At the PBE level, MnNaP(100) surface (P4/nmm, tetragonal) (7.5 Å thick film) shows a surface energy of 1.0 J/m2.
At the PBEsol level, ZrLu2Ba(11-20) surface (P-6m2, hexagonal) (6.9 Å thick film) shows a surface energy of 0.7 J/m2.
At the LDA level, NiCoFe2(010) surface (Cm, monoclinic) (3.8 Å thick film) (remark: doubtful: it includes the strain energy of another functional's geometry) shows a surface energy of 3.2 J/m2.
According to SevenNet-0 (machine-learned potential), NbZrP(001) surface (Pnma, orthorhombic) (4.1 Å thick film) has a surface energy of 2.0 J/m2.
According to r2SCAN, In3PAsSb(100) surface (Imm2, orthorhombic) (8.9 Å thick film) has a surface energy of 0.5 J/m2.
According to PBEsol, the (11-20) surface of NiPt (R-3m) (5.4 Å film) has a surface energy of 2.4 J/m2.
At the RPBE level, rutile-type RuO2(001) surface (7.7 Å thick film) (remark: doubtful: it includes the strain energy of another functional's geometry) shows a surface energy of 1.5 J/m2.
According to r2SCAN, the (100) surface of LaNi2Ge2 (I4/mmm) (4.2 Å film) has a surface energy of 1.3 J/m2.